indium rhodium fluoride (InRhF6) in No. 148, Ru replacing Rh (Ru_Rh), 1 in 4 / B1WC / calculated largest Eg near the Fermi energy 2.302 eV / calculated energy separation between the highest filled and lowest empty states 2.302 eV / cell spin magnetic moment 1 μ_B / largest single-site spin moment (m_max) 0.878 μ_B